Computed values

When F-43m InSb containing 4.5×10²⁰ cm⁻³ of Ga_In defects (3.12% of In sites) (periodic supercell, dopant charge state q = 0, undoped r2SCAN+rVV10 cell parameters, site point group -43m) is calculated with DFT (r2SCAN) (remark: not checked against measurements), the average distance from Ga to its nearest neighbors is 2.684 Å, the magnitude of the Ga off-centring from the lattice site is 0.00 Å and the mean nearest-neighbour distance at the substitution site in the pristine host is 2.824 Å.